a-Ga2O3, Ga atom (with a share of the trapped electrons; neighbours O at 1.87, 1.87 and 1.88 Å; nearest metal Ga at 2.36 Å; 4.85 Å from the defect) at an O vacancy holding one H (charge -1; as H on metal; the missing O was bonded to 3 Ga; nearest metals Ga at 1.6 Å, Ga at 1.9 Å, Ga at 2.4 Å, Ga at 3.2 Å and Ga at 3.5 Å) | HSE06 ΔSCF on r2SCAN geometries (remark: not checked against measurements; a learned potential made the glass; metals trap two of the electrons, and in HSE06 such forms are almost never as stable as charge +1; without the cell's charged background, about 0.2 eV higher per unit of positive charge) | Ga 2p BE shift vs. mean Ga BE of the defect-free film: -0.68 eV
amorphous InGaZnO4 of low density (5.24 g/cm³), Ga atom (neighbours O at 1.80, 1.86 and 1.88 Å; H at 1.65 Å; nearest metal Zn at 2.99 Å; 1.65 Å from the defect) at an O vacancy holding one H (charge +1; as H on metal; the missing O was bonded to 2 Ga and 1 Zn; nearest metals Ga at 1.7 Å, Ga at 1.8 Å, Zn at 3.4 Å, Ga at 3.9 Å and In at 3.9 Å) | HSE06 ΔSCF on r2SCAN geometries (remark: not checked against measurements; a learned potential made the glass; without the cell's charged background, about 0.2 eV higher per unit of positive charge) | Ga 2p BE shift vs. mean Ga BE of the defect-free film: 0.21 eV
amorphous indium gallium oxide with an atomic In:Ga ratio of 1:1, Ga atom (with a share of the trapped electrons; neighbours O at 1.86, 1.88, 1.98 and 2.05 Å; nearest metal In at 2.70 Å; 3.07 Å from the defect) at an O vacancy holding one H (charge -1; as H on metal; the missing O was bonded to 4 In; nearest metals In at 2.1 Å, In at 2.3 Å, In at 2.3 Å, In at 2.6 Å and Ga at 3.1 Å) | r2SCAN ΔSCF (remark: not checked against measurements; a learned potential made the glass; it may ionize in a larger cell; metals trap two of the electrons, and in HSE06 such forms are almost never as stable as charge +1; without the cell's charged background, about 0.2 eV higher per unit of positive charge) | Ga 2p BE shift vs. mean Ga BE of the defect-free film: -0.46 eV
gallium mononitride, S_N–Vac_N pair, charge 0, atom: Ga with 2 N at 1.96 to 1.97 Å, 1 S at 2.40 Å and 1 Ga at 2.47 Å, 1.7 Å from the defect | HSE06 ΔSCF on r2SCAN geometries (remark: such values missed their lab check, which had only other elements) | Ga 2p XPS chemical shift relative to the defect-free host: -0.21 eV